DFT results

With HSE06, we obtain for the (010) surface of ZrTe2 (C2/m) (5.8 Å film) a computed electronic band gap of 0.00 eV.
With r2SCAN, we obtain for the Hf$_2$PSe (11$\bar{2}$0) surface (R3m) (3.6 Å thick film) a work function Φ of 4.17 eV.
With optB88-vdW, we obtain for the BaO$_6$PtRu (11$\bar{2}$0) surface (P312) (10.5 Å thick film) (remark: doubtful: it includes the strain energy of another functional's geometry) a surface energy γ of 1.04 J m⁻².
Calculations on substitutional lead on the indium site in Au$_2$InSr (R$\bar{3}$m) (1 out of 8) with HSE06 yield a near-Fermi-level density of states (DOS, window half-width ≈ 0.4 eV) of 0.396 states/eV per atom.
With BEEF-vdW, we obtain for Re substituting for Mn (site 1 of 2) in Ti3Mn2 (P4/mmm) (1 in 16) (remark: doubtful: it includes the strain energy of another functional's geometry) an energy of substitution of 0.00 eV.
Calculations on the RbSb$_2$TlZn$_2$ (11$\bar{2}$0) surface (P$\bar{3}$m1) (4.5 Å thick film) with r2SCAN yield a computed electronic band gap of 1.29 eV.
Calculations on the AlPdRhZr (100) surface (I$\bar{4}$m2) (4.1 Å thick film) with PBEsol yield a surface energy γ of 1.78 J m⁻².
Calculations on the (110) surface of Zr4CoAg (P4/mmm) (9.0 Å film) with HSE12s (remark: doubtful: the cells may be in different spin or electronic states, so their differences needn't come from the stated change) yield a spin polarization P close to the Fermi level of -6.03 %.